Calculated properties

| Formula | Space group | Case | Theory | Result |
|---|---|---|---|---|
| SrCuP3 | P212121 | - | r²SCAN | density 4.11 g/cm³; energy above competing phases 46 meV/atom; cohesive energy 3.80 eV/atom |
| NOF3 | P21/c | (31-2) surface | r2SCAN+rVV10 | surface energy 0.1 J/m2 |
| ZrSn3O8 | Pmmm | - | r2SCAN, Reuss's bound at 300 K | Reuss bulk modulus at 300 K by r2SCAN 197.5 GPa |
| CaHgTi2O6 | No. 146 | - | r2SCAN with the gap of HSE06, with independent particles | film's extinction coefficient k at 633 nm 0.00; film's refractive index n at 633 nm 2.44 |
| Ge3Se2I2 | No. 166 | - | r2SCAN+rVV10 | volume 27 Å³/atom |
| ScHf2N3 | No. 164 | - | r²SCAN | formation energy -2.0 eV/atom |
| Ba4Y3AgAl4O15 | No. 156 | - | HSE | computed least direct gap 4.58 eV |
| LiAlSi2C3 | No. 36 | carriers: holes | PBEsol, with the gap widened to HSE06's | electronic permittivity with the gap widened to HSE06's 6.8; static permittivity with the gap widened to HSE06's 12.1 |
| SrCo2Ga3Al6 | No. 191 | - | phonons alone in r2SCAN, at 300 K | mean free path of electrons at 300 K in r2SCAN 24.0 nm |
| Sn3Te2Se | No. 62 | - | r²SCAN | net magnetic moment 0.0 μB/atom |
| ordered Mg0.75Hg0.25Se | No. 215 | - | r2SCAN+rVV10 | lattice thermal conductivity along a at 300 K by the Boltzmann equation in r2SCAN 3.04 W/(m K); lattice thermal conductivity along b at 300 K by the Boltzmann equation in r2SCAN 3.04 W/(m K); lattice thermal conductivity along c at 300 K by the Boltzmann equation in r2SCAN 3.04 W/(m K); free path beyond which half of the heat is carried at 300 K by the Boltzmann equation in r2SCAN 17.4 nm; mean lattice thermal conductivity with one isotope of each element at 300 K by the Boltzmann equation in r2SCAN 3.13 W/(m K); share of the heat-carrying phonons' scattering that is by four-phonon collisions at 300 K by the Boltzmann equation in r2SCAN 26.6 % |
| VWMo | No. 156 | spin-orbit: if heavy | Ziman's formula (on r2SCAN's electron-phonon coupling, with PBEsol's spin-orbit correction) | rise of the phonon-limited resistivity with temperature at 300 K in r2SCAN, with any correction for spin-orbit coupling 0.392 % per K |
| Al8C5S2 | No. 164 | - | HSE | formation energy -0.4 eV/atom |
| Ba6Mg12Bi11Sb | P31m | - | r²SCAN | bulk modulus 36 GPa |
| LiSbP2S6 | No. 146 | - | r2SCAN, static, by perturbation theory | powder-averaged static d 19.03 pm/V; largest static d for like polarisations 27.34 pm/V |
| Ta2VIr3Ge3 | No. 44 | - | r²SCAN | net magnetic moment 0.0 μB/atom |